DFT-r2SCAN gives a metal with a share of the trapped electrons at interstitial H (charge -1; with two electrons trapped on metals) in amorphous ternary oxide containing indium and gallium in a mole ratio of 1 to 1 (remark: such values missed their lab check, which had only other elements; a learned potential made the glass; some sites may ionize in a larger cell; some sites aren't minima in HSE06; most sites include a lasting rearrangement of the glass; most sites are probably less stable than at charge +1) an average magnitude of C_Q = e²qQ/h for ¹¹⁵In over 47 sites where the species is In of 293 MHz, a min. absolute ¹¹⁵In QCC (C_Q, 47 In sites) of 135 MHz, a ¹¹⁵In nuclear quadrupole coupling constant C_Q (absolute value, maximum over 47 indium sites) of 474 MHz, a ¹¹⁵In C_Q magnitude std. dev. (1σ, 47 In sites) of 81 MHz, a ¹¹⁵In NMR quadrupolar coupling magnitude abs(C_Q), averaged over the 8 sites with 3 In–O bonds each of 368 MHz and a ¹¹⁵In NMR quadrupolar coupling magnitude abs(C_Q), averaged over the 26 sites with 4 In–O bonds each of 277 MHz.
HSE06 on r2SCAN geometries gives the metal atom (of those within 4 Å) whose 1s level changes most at interstitial H (charge +1) in amorphous InGaZnO4 (cooled at 270 K/ps) (remark: such values missed their lab check, which had only other elements; a learned potential made the glass; most sites include a lasting rearrangement of the glass) an average magnitude of C_Q = e²qQ/h for ¹¹⁵In over 9 sites where the species is In of 233 MHz, a min. absolute ¹¹⁵In QCC (C_Q, 9 In sites) of 93 MHz, a ¹¹⁵In nuclear quadrupole coupling constant C_Q (absolute value, maximum over 9 indium sites) of 336 MHz, a ¹¹⁵In C_Q magnitude std. dev. (1σ, 9 In sites) of 83 MHz and a ¹¹⁵In NMR quadrupolar coupling magnitude abs(C_Q), averaged over the 4 sites with 5 In–O bonds each of 204 MHz.
LAK on r2SCAN geometries predicts that the metal atom (of those within 4 Å) whose 1s level changes most at interstitial H (charge +1) in amorphous In-Ga-Zn-O (In:Ga:Zn = 4:1:1) (remark: such values missed their lab check, which had only other elements; a learned potential made the glass; some sites aren't minima in HSE06; some sites include a lasting rearrangement of the glass) has an average magnitude of C_Q = e²qQ/h for ¹¹⁵In over 22 sites where the species is In of 211 MHz, a min. absolute ¹¹⁵In QCC (C_Q, 22 In sites) of 79 MHz, a ¹¹⁵In nuclear quadrupole coupling constant C_Q (absolute value, maximum over 22 indium sites) of 343 MHz, a ¹¹⁵In C_Q magnitude std. dev. (1σ, 22 In sites) of 71 MHz, a ¹¹⁵In NMR quadrupolar coupling magnitude abs(C_Q), averaged over the 10 sites with 5 In–O bonds each of 244 MHz and a ¹¹⁵In NMR quadrupolar coupling magnitude abs(C_Q), averaged over the 12 sites with 6 In–O bonds each of 184 MHz.
HSE06 on r2SCAN geometries predicts that the nearest metal to an H on metal at interstitial H (charge -1) in amorphous In-Ga-Zn oxide (In:Ga:Zn = 1:4:1) (remark: such values missed their lab check, which had only other elements; a learned potential made the glass; some sites include a lasting rearrangement of the glass; most sites probably have a lower form) has an average magnitude of C_Q = e²qQ/h for ¹¹⁵In over 6 sites where the species is In of 190 MHz, a min. absolute ¹¹⁵In QCC (C_Q, 6 In sites) of 99 MHz, a ¹¹⁵In nuclear quadrupole coupling constant C_Q (absolute value, maximum over 6 indium sites) of 295 MHz, a ¹¹⁵In C_Q magnitude std. dev. (1σ, 6 In sites) of 70 MHz, a mean ¹¹⁵In abs(C_Q), 3 sites bonded to 4 O and 1 H of 159 MHz and a mean ¹¹⁵In abs(C_Q), 3 sites bonded to 5 O and 1 H of 221 MHz.